First-principles data

1. La1 Mg2 O6 Ta1 (C2/m): DFT-PBE mean distance d<sub>avg</sub> of the 5 nearest atoms from the Mg site 2.051 Å
2. S2 Se2 Sn1 V1 (P3m1): optB88-vdW electronic DOS in a window of about ±0.2 eV centered on the Fermi energy 0.399 states/eV per atom, spin polarisation in the vicinity of the Fermi level 75.67 %, highest spin moment of any atom 1.181 μB